Simulation summary

According to r2SCAN+rVV10, Ge2H6 adsorbed on amorphous Si2N2O with 1.7 NH2, 3.4 OH and 3.4 NH per nm² (1.18 nm² cell) (remark: one patch of a glass that a learned potential made; the slab has a lower form) has an interatomic distance of the closest molecule–surface hydrogen–hydrogen pair of 2.08 angstrom and a net Bader charge on the adsorbed molecule of 0.02 e.

According to r2SCAN meta-GGA, an O atom (bonded to 1 In and 3 Zn; 2.91 Å from the defect) at an O vacancy holding one H (charge +1; as H on metal; the missing O was bonded to 3 In and 1 Zn; nearest metals Zn at 1.9 Å, In at 2.2 Å, In at 2.6 Å, In at 2.7 Å and Zn at 2.7 Å) in amorphous In-Zn oxide (In:Zn = 1:1) (remark: such values missed their lab check; a learned potential made the glass) has a ¹⁷O quadrupole coupling constant (C_Q) of 1.43 MHz and a quadrupolar asymmetry parameter η_Q of 0.48.

At the PBEsol ΔSCF on r2SCAN+rVV10 geometries level, a C atom (in C6H15InN; bonded to 2 H, N and C) of reacted (3-dimethylaminopropyl)dimethylindium (split into C6H15InN (on O) and CH3 (on In)) on pristine am-InGaZnO4 surface (adsorbed at a surface density of 0.86 × 10¹⁴ per cm²) (remark: not checked against measurements; one small patch, and a learned potential made the glass; other products may be lower) shows a core-level C 1s binding-energy shift (relative to C bonded to 2 H, N and C in gaseous InMe2(dmp)) of -0.05 eV.

According to HSE06 hybrid DFT, tantalum in an interstitial position in monoclinic hafnium oxide (P21/c) (total magnetic moment 1 μB for q = -2 and 0 μB for q = -3) (remark: one charge is never the lowest (negative U); the host also self-traps holes; such energies were too low in their lab check) has a vertical emission energy for recombination of a valence band hole with the defect in charge state -3 of 4.82 eV.